Compound	Symmetry	Case	Method	Remark	Result	measured
TiNbRu4Al2 (10-10) surface	R-3m	5.0 Å thin film	r²SCAN	doubtful: it includes the strain energy of another functional's geometry	surface formation energy 2.97 J m-2	-
TiMoS4	P-6m2	neutral molybdenum on the sulfur site (Mo_S) (next to 3 Mo), 24-atom simulation cell	GFN1-xTB (tight binding)	doubtful: it relaxed to a cell whose proportions differ from the given one's by over 8%	density of states within about 0.4 eV of the Fermi energy 0.524 states/eV per atom	-
Al4Te2SeS	P3m1	Zn substituting for Al (site 2 of 4), 1 in 16	PBE+D3(BJ)	doubtful: the moment doesn't fit the electron count, so bands are partly filled on this k-mesh	net spin magnetic moment per cell 0.555 μ_B; maximum site-projected spin moment 0.026 μ_B	-
NiCu (001) surface	C2/m	4.2 Å thin film	LDA	-	mean nearest-neighbor separation 2.386 Å; slab thickness d between the centres of the outermost atoms 2.997 Å; minimum atomic pair distance r_min 2.381 Å	-
corundum vanadium sesquioxide (0001) surface	-	4.7 Å thin film	GGA-PBEsol	-	density of states within about 0.2 eV of the Fermi energy 0.752 states/eV per atom	-
gallium(III) telluride	Cc	-	PET-OMAD-S (machine-learned potential)	-	mean atomic volume 30.5 Å³ per atom	-
Sn3STe2 (10-10) surface	P-3m1	15.0 Å thin film	HSE03	doubtful: the step to a band edge, which was taken from another method's bands, may not hold here	electron affinity 4.16 eV	-
WMoS4	P-6m2	neutral copper interstitial (Cu_i), biaxially strained by +3% in the (0001) plane, supercell of 24 atoms, pure-element chemical potentials	PET-OMat-S+D3(BJ) (machine-learned potential)	-	formation energy 0.74 eV	-
Mg4STe3	P3m1	-	HSE	-	calculated widest DOS gap near the Fermi level E_F 2.634 eV; calculated energy separation between the highest filled and lowest empty states 2.634 eV	-
W4MoN5	P-6m2	-	r²SCAN	-	cell parameter a 2.858 Å; c lattice constant 14.47 Å	-
skippenite (Bi2Se2Te)	R-3m	atomically thin sheet, 2-layer	PET-OMat-S+D3(BJ) (machine-learned potential)	-	cleaving energy 0.35 J m-2	-
silver sulfide (010) surface	Cmcm	11.1 Å thin film	GGA-PBE	-	electron affinity 4.13 eV	Ag2S (P21/c): electron affinity = 3.66 eV